Simulation summary

| Crystal | Space group | Method | B0 [GPa] |
|---|---|---|---|
| orthorhombic BeZn₃S₂Se₂ | Amm2, orthorhombic | PET-OMAD-S (machine-learned potential) | 72 |